Simulation summary

formula & functional & remark & result \\
\hline
P63/mmc Be(10-10) on P-1 HfZrO4(101) [baddeleyite (-101)] & r²SCAN+rVV10 with HSE06 band edges & this method failed a lab check: a barrier's change between two metals on one substrate & n-type SBH 0.91 eV; p-type SBH 4.46 eV \\
Mo2C on a ZnO(10-10) substrate & r²SCAN with HSE06 band edges & this method failed its lab check & n-type SBH -0.05 eV; p-type SBH 2.55 eV \\
NbC on an InAs(110) substrate & r²SCAN with HSE06 band edges & this method failed a lab check: a barrier's change between two contacts on one III–V crystal; this method failed a lab check: a barrier's change between two nitrides or other such compounds on Si or Ge & n-type SBH -0.45 eV; p-type SBH 0.70 eV \\
Ga(010)/zinc blende-type BN(110) & r²SCAN+rVV10 with HSE06 band edges & - & n-type SBH 2.78 eV \\
Na on a GaN(0001) substrate & r²SCAN with HSE06 band edges & this method failed its lab check & n-type SBH 0.39 eV; p-type SBH 2.76 eV \\
C2/m Ni3Sn4(100) on Pna21 ZnGeN2(120) & r²SCAN+rVV10 with HSE06 band edges & this method failed a lab check: a barrier's change between two metals on one substrate & n-type SBH 1.36 eV; p-type SBH 1.90 eV \\
P63/mmc Zr3Al3C5(0001) on I-42d AgAlS2(101) & r²SCAN+rVV10 with HSE06 band edges & this method failed a lab check: a barrier's change between two metals on one substrate & n-type SBH 1.09 eV; p-type SBH 2.10 eV \\
PtSn4 on a Si(110) substrate & r²SCAN with HSE06 band edges & this method failed its lab check & n-type SBH 0.76 eV; p-type SBH 0.36 eV \\
Sb(0001) on Ga2O3(100) (β-gallia structure) & r²SCAN+rVV10 with HSE06 band edges & - & n-type SBH 0.71 eV \\
Ta3Au on a H-terminated diamond(110) substrate & r²SCAN with HSE06 band edges & this method failed its lab check & n-type SBH 4.86 eV; p-type SBH 0.44 eV \\
ZrFe2 on a 6H-SiC(000-1) substrate & r²SCAN with HSE06 band edges & this method failed its lab check & n-type SBH 1.35 eV; p-type SBH 1.56 eV \\
NiAs on AlN(0001) & r²SCAN with HSE06 band edges & this method failed its lab check & n-type SBH 2.12 eV; p-type SBH 3.48 eV \\
Pm-3m MgPd(110)/R3c BiFeO3(11-20) contact & r²SCAN+rVV10 with HSE06 band edges & this method failed a lab check: a barrier's change between two metals on one substrate & n-type SBH 0.89 eV; p-type SBH 2.49 eV \\
Na(110)/MgO(001) & r²SCAN+rVV10 with HSE06 band edges & - & n-type SBH 2.48 eV \\
amorphous Er2Ti2O7 on GaN & r²SCAN with hybrid band edges & a learned potential made the glass; this method failed a lab check: barrier for electrons; 4f levels left out & conduction band offset (Er2Ti2O7 relative to GaN) 1.224 eV \\
P4/mmm Sr2Nb5O9(001) on I-4 Hg2GeSe4(001) & r²SCAN+rVV10 with HSE06 band edges & this method failed a lab check: a barrier's change between two metals on one substrate & n-type SBH -0.23 eV; p-type SBH 1.35 eV \\
I-4 Zr3Te(110)/Pna2_1 CdP2(100) contact & r²SCAN+rVV10 with HSE06 band edges & this method failed a lab check: a barrier's change between two metals on one substrate & n-type SBH 1.28 eV; p-type SBH 0.83 eV \\
ZrCu5 on an AlN(10-10) substrate & r²SCAN with HSE06 band edges & this method failed its lab check & n-type SBH 2.17 eV; p-type SBH 3.44 eV \\
VPt on a β-Ga2O3(001) substrate & r²SCAN with HSE06 band edges & this method failed its lab check & n-type SBH -0.04 eV; p-type SBH 4.23 eV \\
Bi(0001)/Nb2O5(100) & r²SCAN+rVV10 with HSE06 band edges & - & n-type SBH 0.32 eV \\
ZrB2 on a Ga2AsP(001) substrate & r²SCAN with HSE06 band edges & this method failed a lab check: a barrier's change between two contacts on one III–V crystal; this method failed a lab check: a barrier's change between two nitrides or other such compounds on Si or Ge & n-type SBH 0.78 eV; p-type SBH 1.02 eV \\
Nb0.6Hf0.4O2.3/GaN & r²SCAN with hybrid band edges & a learned potential made the glass; this method failed a lab check: barrier for electrons & conduction band offset (Nb0.6Hf0.4O2.3 relative to GaN) 0.88 eV \\
Pd on H-terminated diamond(001) & r²SCAN with HSE06 band edges & this method failed its lab check & n-type SBH 4.91 eV; p-type SBH 0.39 eV \\
HfB2 on a Ge(100) substrate & r²SCAN with HSE06 band edges & this method failed its lab check & n-type SBH 0.56 eV; p-type SBH 0.09 eV \\